PbNa5O5 [C2/m] | DFT-r2SCAN | nearest neighbours (Pb–O): 2.12 Å | nearest neighbours (Na–O): 2.23 Å
Au2Pd15La2 [R-3m] | DFT-r2SCAN | nearest neighbours (Pd–Pd): 2.63 Å | nearest neighbours (Au–Au): 2.75 Å | nearest neighbours (La–Pd): 3.20 Å
In4AgPt2 [R-3m] | DFT-r2SCAN | nearest neighbours (Pt–In): 2.73 Å | nearest neighbours (Pt–Ag): 2.77 Å
InAuNb4 [Cmmm] | DFT-r2SCAN | nearest neighbours (Au–In): 2.84 Å | nearest neighbours (Nb–Nb): 2.84 Å
KRbSe3 [Cmc2_1] | r²SCAN+rVV10 | nearest neighbours (Se–Se): 2.39 Å | nearest neighbours (K–Se): 3.26 Å | nearest neighbours (Rb–Se): 3.44 Å
MnPt9Sn2 [P4/mmm] | DFT-r2SCAN | nearest neighbours (Mn–Pt): 2.76 Å | nearest neighbours (Pt–Pt): 2.76 Å | nearest neighbours (Pt–Sn): 2.82 Å
Au3Y3Sb4 [I-43d] | DFT-r2SCAN | nearest neighbours (Au–Sb): 2.78 Å | nearest neighbours (Y–Au): 3.03 Å
SrMgAu [P4/nmm] | DFT-r2SCAN | nearest neighbours (Mg–Au): 2.81 Å | nearest neighbours (Sr–Au): 3.37 Å
InCuMg4 [C2/c] | DFT-r2SCAN | nearest neighbours (Cu–Cu): 2.63 Å | nearest neighbours (Mg–Cu): 2.64 Å | nearest neighbours (Mg–In): 2.96 Å
Np2SrNa2O7 [I4/mmm] | DFT-r2SCAN | nearest neighbours (Np–O): 2.00 Å | nearest neighbours (Na–O): 2.31 Å | nearest neighbours (Sr–O): 2.84 Å
Np3CeCa4N8 [R-3m] | DFT-r2SCAN | nearest neighbours (Np–N): 2.37 Å | nearest neighbours (Ce–N): 2.43 Å | nearest neighbours (Ca–N): 2.55 Å
Rh4CaAs12 [Im-3] | DFT-r2SCAN | nearest neighbours (Rh–As): 2.47 Å | nearest neighbours (Ca–As): 3.23 Å
Na3SbTe3 [P2_13] | r²SCAN+rVV10 | nearest neighbours (Sb–Te): 2.81 Å | nearest neighbours (Na–Te): 3.20 Å
PuMgTlBr6 [P-31c] | r²SCAN+U | nearest neighbours (Mg–Br): 2.69 Å | nearest neighbours (Pu–Br): 2.89 Å | nearest neighbours (Tl–Br): 3.33 Å
VTiSe4 [C2/m] | r²SCAN+rVV10 | nearest neighbours (V–Se): 2.51 Å | nearest neighbours (Ti–Se): 2.53 Å
GaIrLaCa [Amm2] | DFT-r2SCAN | nearest neighbours (Ir–Ga): 2.58 Å | nearest neighbours (La–Ir): 3.01 Å | nearest neighbours (Ca–Ga): 3.08 Å
Rh4CaGe2 [P4_2/mnm] | DFT-r2SCAN | nearest neighbours (Rh–Ge): 2.49 Å | nearest neighbours (Ca–Ge): 2.96 Å
Mn3Mg8O11 [R-3m] | r²SCAN+U | nearest neighbours (Mg–O): 2.10 Å | nearest neighbours (Mn–O): 2.20 Å
AuFe2RbI8 [C2/m] | r²SCAN+U+rVV10 | nearest neighbours (Fe–I): 2.55 Å | nearest neighbours (Au–I): 2.69 Å | nearest neighbours (Rb–I): 3.65 Å
Fe14IrGa [Cmmm] | DFT-r2SCAN | nearest neighbours (Fe–Fe): 2.45 Å | nearest neighbours (Fe–Ga): 2.51 Å | nearest neighbours (Fe–Ir): 2.51 Å
Sn2MnY6S14 [P3] | DFT-r2SCAN | nearest neighbours (Sn–S): 2.37 Å | nearest neighbours (Mn–S): 2.52 Å | nearest neighbours (Y–S): 2.71 Å
Sc8MgS4 [I4/m] | DFT-r2SCAN | nearest neighbours (Sc–S): 2.49 Å | nearest neighbours (Mg–Sc): 3.21 Å
AgRh5S8 [F-43m] | DFT-r2SCAN | nearest neighbours (Rh–S): 2.33 Å | nearest neighbours (Ag–S): 2.43 Å
Cs5Au4At [I4/m] | DFT-r2SCAN | nearest neighbours (Cs–Au): 3.60 Å | nearest neighbours (Cs–At): 3.74 Å
Al2Ga2YCa [P-3m1] | DFT-r2SCAN | nearest neighbours (Ga–Al): 2.47 Å | nearest neighbours (Y–Ga): 3.18 Å | nearest neighbours (Ca–Al): 3.35 Å
TiMg7 [Fm-3m] | DFT-r2SCAN | nearest neighbours (Mg–Mg): 3.14 Å | nearest neighbours (Mg–Ti): 3.14 Å
AlPd5Ti4 [Pmmm] | DFT-r2SCAN | nearest neighbours (Ti–Pd): 2.73 Å | nearest neighbours (Pd–Al): 2.74 Å
C14H15NO5 [P1] | r²SCAN+rVV10 | nearest neighbours (H–O): 1.02 Å | nearest neighbours (H–N): 1.03 Å | nearest neighbours (C–H): 1.08 Å | nearest neighbours (C–O): 1.21 Å | nearest neighbours (C–C): 1.36 Å
V2PaTl3Te6 [C2/m] | r²SCAN+rVV10 | nearest neighbours (V–Te): 2.86 Å | nearest neighbours (Pa–Te): 3.00 Å | nearest neighbours (Tl–Te): 3.36 Å
AuBiSe [P3m1] | r²SCAN+rVV10 | nearest neighbours (Au–Se): 2.75 Å | nearest neighbours (Bi–Au): 2.85 Å
InZnLa [P6_3/mmc] | DFT-r2SCAN | nearest neighbours (La–Zn): 2.98 Å | nearest neighbours (In–In): 3.28 Å
AuCaF4 [I4/mcm] | DFT-r2SCAN | nearest neighbours (Au–F): 2.12 Å | nearest neighbours (Ca–F): 2.36 Å